Simulation summary

## α-quartz germanium dioxide (P3121), complex formed by a Si substitutional on Ge and an Al substitutional on Ge, charge 0, spin 1/2, about C1 symmetry, nucleus: Ge with 4 O at 1.73 to 1.75 Å, 3.72 Å from the atom with the most spin
PBEsol on HSE06 geometries results
remark: HSE06, which gave the structure, may spread the hole too far
germanium-73 quadrupole coupling constant (QCC): -11.7 MHz
site spin magnetisation (Voronoi-cell integration): 0.000 electrons